Computed values

Crystal, System, Theory, Remark, Result
the reaction CH4* → CH3* + H* on Mo(110) precovered with 7.1 CH3 per nm², 1.12 nm² cell, harmonic transition-state theory on optB88-vdW//rev-vdW-DF2, "the same calculation in rev-vdW-DF2 missed its lab check on clean surfaces' barriers; the layer rearranges into a higher form than its reference, and a lower one may exist", "log10 of the forward rate coefficient in s⁻¹ at 200 °C -1.1; log10 of the forward rate coefficient in s⁻¹ at 300 °C 0.8; log10 of the forward rate coefficient in s⁻¹ at 400 °C 2.2; log₁₀(k_−1/s⁻¹), reverse step, per site with θ = 1 for each reacting adsorbate, T = 300 °C 4.2; log10 of the reactive sticking probability at 300 °C, assuming no blocking by the layer -11.3"
reaction NH3* + F* → NH2* + HF* on Ru(0001) precovered with 5.9 N per nm², simulation cell of 1.02 nm² in the surface plane, harmonic transition-state theory on r2SCAN+rVV10//rev-vdW-DF2, the same calculation in rev-vdW-DF2 missed its lab check on clean surfaces' barriers, "log10 of the forward rate coefficient in s⁻¹ per surface site at 200 °C, for unit coverages of the reactants -0.4; log10 of the forward rate coefficient in s⁻¹ per surface site at 300 °C, for unit coverages of the reactants 1.9; log10 of the forward rate coefficient in s⁻¹ per surface site at 400 °C, for unit coverages of the reactants 3.5; log₁₀(k_−1/s⁻¹), reverse step, per site with θ = 1 for each reacting adsorbate, T = 300 °C 7.8"